Simulation summary

| formula | space group | system | functional | result |
|---|---|---|---|---|
| Pt3Mg5 | Cmmm, #65 | - | LAK | DOS near E_F (about ±0.2 eV) 0.287 states/eV per atom |
| Pd2IrGe4 | P-1, #2 | +2% uniaxial strain along [001] | r²SCAN+rVV10 | DOS near E_F (about ±0.2 eV) 0.316 states/eV per atom |
| CoFeSi | P63/mmc, #194 | - | r²SCAN | DOS near E_F (about ±0.2 eV) 0.678 states/eV per atom; spin polarization near the Fermi level -45.62 %; maximum site-projected spin moment 2.660 μB |
| CuPt4NiCo4 | Cm, #8 | at 6 GPa | HSE06 | DOS near E_F (about ±0.2 eV) 0.339 states/eV per atom; spin polarization near the Fermi level -22.02 %; maximum site-projected spin moment 2.288 μB |
| ZnCo2Mn | Fm-3m, #225 | - | r²SCAN | DOS near E_F (about ±0.2 eV) 0.997 states/eV per atom; mean Fermi velocity ⟨v_F⟩ 2.633 10⁵ m/s; spin polarization near the Fermi level -51.87 %; modulus of rigidity (Hill average) 73.02 GPa; modulus of elasticity (Hill average) 185.5 GPa; elastic stiffness coefficient c11 172.4 GPa |
| Zr3TiNb2Ge4 | Amm2 | +2.25% shear strain between [001] and [010] | HSE06 | DOS near E_F (about ±0.2 eV) 0.350 states/eV per atom; ΔE vs. the undeformed cell 2.805 meV per atom; shear stress 2.243 GPa |
| Ni4Cu3In3 | P2/m | - | HSE06 | DOS near E_F (about ±0.2 eV) 0.336 states/eV per atom |
| Ru3PuB2 | P6/mmm, #191 | - | GGA-PBEsol | DOS near E_F (about ±0.2 eV) 1.315 states/eV per atom; spin polarization near the Fermi level 60.31 %; modulus of rigidity (Hill average) 124.9 GPa; modulus of elasticity (Hill average) 320.9 GPa; elastic stiffness coefficient c11 404.7 GPa; elastic stiffness coefficient c12 175.5 GPa |
| PtSnHfTe6 | P3m1, #156 | - | HSEsol | DOS near E_F (about ±0.2 eV) 0.199 states/eV per atom |
| Al3Co4Cr | P4/mmm, #123 | - | LDA | DOS near E_F (about ±0.2 eV) 0.674 states/eV per atom; spin polarization near the Fermi level 63.11 %; maximum site-projected spin moment 1.343 μB |
| YPd2Tl3 | P6/mmm | - | HSE06 | DOS near E_F (about ±0.2 eV) 0.367 states/eV per atom |
| ZnCo2RuSc4 | R-3m, #166 | - | TM | DOS near E_F (about ±0.2 eV) 0.589 states/eV per atom |